{"compound": "unpassivated Mo(110) surface", "system": "reaction MoOCl4 → MoOCl3* + Cl* (dissociative adsorption), 1.12 nm² supercell", "method": "RPBE//r²SCAN+rVV10", "remark": "not checked against measurements", "overall reaction energy, from the separated reactants to the product [eV]": -3.84}
{"compound": "amorphous InGaZnO4", "system": "O atom (bonded to 2 In, 1 Ga and 1 Zn; 3.70 Å from the defect) at interstitial H (charge -1; as H on metal; nearest metals Zn at 1.7 Å, Zn at 1.8 Å, In at 2.2 Å, Zn at 2.5 Å and In at 3.2 Å)", "method": "DFT-r2SCAN", "remark": "such values missed their lab check; a learned potential made the glass; usually not the lowest form at this charge", "nuclear quadrupole coupling constant C_Q of ¹⁷O [MHz]": -2.74, "asymmetry ηQ of the quadrupole coupling tensor": 0.81}
{"compound": "gaseous CH3CH2CH2CH2CH3", "method": "PBE0-D3(BJ)", "molecular dipole moment [D]": 0.09, "HOMO energy [eV]": -8.89, "computed energy gap between the HOMO and LUMO [eV]": 8.78, "zero-point energy, E_ZPE [kJ/mol]": 421.5, "molar entropy in the standard state at 298 K [J/(mol K)]": 331}
{"compound": "dissociation of aqueous [Hf(C2H5NO2)(OH)4(H2O)] into [Hf(C2H4NO2)(OH)4]⁻, H⁺ and H2O", "system": "ligand, in any protonation state: glycinate", "method": "ωB97M-V/SMD//B3LYP-D4 with 12 explicit outer waters", "remark": "this method missed its lab check; the method's mean absolute error on like measurements is 1.6 log units", "pKa (25 °C)": 5.5, "standard Gibbs free energy of reaction at 25 °C [kJ/mol]": 31.2}
{"compound": "Mg–Pt pair (neutral atoms, isolated)", "system": "head-on impact, CM-frame energies, lowest electronic state obtained", "method": "scalar-relativistic r²SCAN", "remark": "not checked against measurements; lacks spin-orbit coupling, which matters here", "minimum interatomic separation R_min in a collision at 1 eV [Å]": 1.760, "minimum interatomic separation R_min in a collision at 3 eV [Å]": 1.672, "minimum interatomic separation R_min in a collision at 10 eV [Å]": 1.498, "minimum interatomic separation R_min in a collision at 30 eV [Å]": 1.280, "minimum interatomic separation R_min in a collision at 100 eV [Å]": 1.019}
{"compound": "the reaction HCl* + O* → OH* + Cl* on Si-terminated C49-TiSi2(021) (axes a < c < b)", "method": "harmonic transition-state theory on rev-vdW-DF2", "remark": "this method missed its lab check on barriers", "log10 of the forward rate constant in s⁻¹ at 200 °C, per site at unit coverages": 12.2, "log10 of the forward rate constant in s⁻¹ at 300 °C, per site at unit coverages": 12.1, "log10 of the forward rate constant in s⁻¹ at 400 °C, per site at unit coverages": 12.0, "log10 kb (s⁻¹ per site, unit coverages) at 300 °C": 3.3}
{"compound": "amorphous indium gallium zinc oxide with an atomic ratio of In:Ga:Zn = 1:2:1", "system": "O atom (bonded to 1 In and 2 Ga at 1.84 to 2.19 Å), pristine structure from quench run 3", "method": "LAK on r²SCAN geometries", "remark": "such values missed their lab check; a learned potential made the glass", "nuclear quadrupole coupling constant C_Q of ¹⁷O [MHz]": 5.13}
{"compound": "zinc-blende GeSi", "system": "Al at an interstitial site, ordered host, 1×10²⁰ defects per cm³ in charge state +1, excluding free-carrier scattering", "method": "HSE06 (partly with r²SCAN force constants) + T-matrix and Boltzmann transport", "remark": "the same calculation in r2SCAN missed its lab check on dopants that give free carriers; from a small supercell, whose images affect the defect strongly; the real, disordered material conducts heat much less well", "phonon thermal conductivity at 200 K [W/m-K]": 106, "phonon thermal conductivity at 400 K [W/m-K]": 58.1, "phonon thermal conductivity at 600 K [W/m-K]": 42.0}
{"compound": "the reaction CHCHCHCH* → CHCHCHC* + H* on Ru(0001)", "method": "harmonic transition-state theory on RPBE//rev-vdW-DF2", "log10(k1/s⁻¹), forward step, T = 200 °C": 11.4, "log10(k1/s⁻¹), forward step, T = 300 °C": 11.8, "log10(k1/s⁻¹), forward step, T = 400 °C": 12.0, "log10 kb (s⁻¹ per site, unit coverages) at 300 °C": 8.1}
{"compound": "gas-phase ion-pair formation e⁻ + GeCl2(OEt) → GeCl2⁻ + OEt⁺ (rearranged) + e⁻", "method": "r²SCAN-D4//ωB97X-D3(BJ)", "remark": "not checked against measurements", "reaction threshold energy from thermochemistry at 0 K [eV]": 6.61}
{"compound": "pristine (100) surface of TiN", "system": "MoF6 adsorbed on a full inhibitor layer of butanal (bound by butanal → C4H7O* + ½ H2; 5.6 per nm²), surface cell area 1.78 nm²", "method": "transition-state theory on rev-vdW-DF2//r²SCAN+rVV10", "remark": "not checked against measurements; it binds more strongly between the inhibitors; the adsorbed precursor is ionized, so this holds only at about one per cell; with estimated vibrations", "Arrhenius E_des for intact molecular desorption at 400 °C [eV]": 0.94, "lg(k_des/s⁻¹), molecular desorption, T = 250 °C": 6.2, "lg(k_des/s⁻¹), molecular desorption, T = 400 °C": 8.3, "lg(k_des/s⁻¹), molecular desorption, T = 550 °C": 9.5}
{"compound": "electron-impact fragmentation of CFClBrI gas into the cation CClBrI⁺ and the atomic anion F⁻", "method": "PBE0-D3(BJ)//ωB97X-D3(BJ)", "remark": "not checked against measurements", "reaction threshold energy from thermochemistry at 0 K [eV]": 8.77}
{"compound": "Ni(CH2CHCH2)Cp adsorbed on Ni-terminated δ-Ni2Si(100) (axes b < a < c)", "method": "rev-vdW-DF2", "remark": "this method missed its lab check on binding energies", "Gibbs adsorption energy within the harmonic approximation at 200 °C and 10 Pa [eV]": -1.83, "Gibbs adsorption energy within the harmonic approximation at 300 °C and 10 Pa [eV]": -1.53, "Gibbs adsorption energy within the harmonic approximation at 400 °C and 10 Pa [eV]": -1.23}
{"compound": "1T-Nb2CS2", "space_group": "P-3m1", "system": "r2SCAN-optimized geometry", "method": "DFT-HSE06", "remark": "without dispersion, so weakly bound layers or chains may lie too far apart", "(ρ₀λ)_a, constant mean free path [×10⁻¹⁶ Ω m²]": 13.4, "ρλ along the c axis at constant λ [×10⁻¹⁶ Ω m²]": 360, "constant-mean-free-path ρλ (harmonic mean over the three principal axes) [×10⁻¹⁶ Ω m²]": 19.8}
{"compound": "aqueous Si(OH)3-CH2SiH3 + H3O⁺ acid hydrolysis reaction (Si–C cleavage, cluster model of SiC or SiCO)", "system": "dissociative route in 1 M etchant with 3 extra explicit solvent waters", "method": "PBE0-D3(BJ)/SMD//B3LYP-D4", "remark": "this method missed its lab check; probably too high, as the hydronium must stay beside the bond", "Gibbs free energy of activation ΔG‡ at 25 °C for the greatest climb from the reactants or any previously reached minimum [kJ/mol]": 153.4, "log10 of the reaction rate per bond in 1/s from the Eyring equation at 25 °C with 1 M etchant": -14.1}
{"compound": "TiO2:Ge (rutile, 1 Ge_Ti in 8 f.u.)", "system": "film orientation: (101), in-plane lattice: clamped to RuO2, space group: P-1, axes: ideal rutile cell", "method": "DFT-PBEsol", "remark": "the same calculation in r2SCAN+rVV10 missed its lab check; r2SCAN+rVV10 missed a lab check of how strain shifts anatase's soft mode; undoped rutile TiO2 comes out much too soft", "frequency of the soft mode polarized along a [cm-1]": 78, "soft-mode wavenumber along b [cm-1]": 78, "frequency of the soft mode polarized along c [cm-1]": 103, "fractional soft-mode contribution to ε_ion along a": 0.27, "proportion of the ionic dielectric response along b arising from the soft phonon": 0.20, "soft-mode fraction of the ionic dielectric constant along c": 0.45}
{"compound": "SiH3(NMe2) adsorbed on bare Ge(100), with buckled dimers (p(2×2))", "system": "coverage 0.78 per nm², intact", "method": "r²SCAN+rVV10", "total Bader charge summed over the adsorbate atoms, net of nuclear charge [e]": 0.06, "change in vacuum level on adsorption [eV]": -0.83}
{"compound": "gas-phase dissociative electron attachment e⁻ + Ge(vinyl) → Ge + C2H3⁻", "method": "ωB97M-V//ωB97X-D3(BJ)", "remark": "not checked against measurements; an atom's spin-orbit lowering may be too small", "reaction threshold energy from thermochemistry at 0 K [eV]": 2.31}
{"compound": "amorphous SiO2 with 4.1 OH per nm²", "system": "band of the Si-Cl stretch of Cl bonded to Si (mixed with the skeletal bend at Si bonded to two C, Cl and O; one mode per cell) at the reacting site after the step O-H* + SiMe3Cl → O-SiMe2Cl* + CH4, 1.5 nm² cell", "method": "DFT-PBEsol", "remark": "such values missed their lab check in r2SCAN+rVV10; one small patch, and a learned potential made the glass; the product may have lower forms; less sure, as it couples to atoms that were held", "ω_harm [cm-1]": 451}
{"compound": "the reaction Ir(CH2CHCH2)(CO)2* → Ir(CH2CHCH2)(CO)* + CO* on Al/Ir-terminated IrAl(110)", "method": "harmonic transition-state theory on optB88-vdW//rev-vdW-DF2", "remark": "the same calculation in rev-vdW-DF2 missed its lab check on barriers", "log10(k1/s⁻¹), forward step, T = 200 °C": 10.2, "log10(k1/s⁻¹), forward step, T = 300 °C": 10.7, "log10(k1/s⁻¹), forward step, T = 400 °C": 11.0, "log10 kb (s⁻¹ per site, unit coverages) at 300 °C": 5.5}
{"compound": "nitrogen incorporated in place of oxygen in an amorphous In-Zn-O network (In-to-Zn ratio of 1 to 2)", "system": "oxygen position formerly bound to one zinc (1.96 Å) and three indium atoms (2.22, 2.23, 2.26 Å)", "method": "DFT-r2SCAN", "remark": "a learned potential made the glass; not checked against measurements, and a related check on crystals missed; a single hole may be bound too weakly; one site in one model", "effective electron correlation energy (U) [eV]": 0.34}
{"compound": "one Cr atom on free-standing monolayer 1H-WS2 with one W vacancy", "system": "where it lands, in a periodic sheet of 80 atoms", "method": "HSE06+rVV10 on r²SCAN+rVV10 geometries", "highest occupied level relative to vacuum on the atom side [eV]": -6.14, "ε_LUMO relative to E_vac on the atom's side [eV]": -4.49}
{"compound": "amorphous indium gallium zinc oxide with an atomic ratio of In:Ga:Zn = 2:3:1", "system": "Ga atom (bonded to 4 O; 2.98 Å from the defect) at interstitial H (charge -1; as H on metal; nearest metals In at 1.8 Å, Ga at 1.8 Å, Zn at 2.8 Å, Ga at 3.0 Å and In at 3.1 Å)", "method": "DFT-r2SCAN", "remark": "such values missed their lab check; a learned potential made the glass; usually not the lowest form at this charge; the sign means little, as η is near 1", "nuclear quadrupole coupling constant C_Q of ⁷¹Ga [MHz]": -19.9, "asymmetry ηQ of the quadrupole coupling tensor": 0.92}
{"compound": "gas-phase reaction Al(CH3)2F → Al(CH3)F + CH3", "method": "a collision-limit estimate on ωB97M-V//PBE0-D3(BJ) with Lindemann falloff", "remark": "not checked against measurements", "common logarithm of an upper bound to k in s⁻¹ at 300 °C, N2 bath gas at 100 Pa": -14.7}